Calculated properties

crystal	case	method	remark	log10 of net reaction events per site per second at 150 °C, disregarding competing reactions	log10 of net reaction events per site per second at 250 °C, disregarding competing reactions	log10 of net reaction events per site per second at 350 °C, disregarding competing reactions
amorphous SiO2 with 4.1 OH per 100 Å² of surface	reaction O-H* + Ru(dmpd)2 → O-Ru(dmpd)* + Hdmpd (Ru(dmpd)2 = bis(2,4-dimethylpentadienyl)ruthenium) at a full inhibitor layer of (dimethylamino)trimethylsilane (bound by SiMe3(NMe2) + H* → SiC3H9* + C2H7N; 2.8 per nm²), 1.45 nm² surface unit cell, gas-phase pressure of 10 Pa	transition-state theory on ωB97M-V//r2SCAN+rVV10	not checked against measurements; from a constrained structure, not a true saddle; one patch of a glass that a learned potential made; the final products' energy is unknown; the slab has a lower form; with estimated vibrations	-31.1	-25.5	-21.6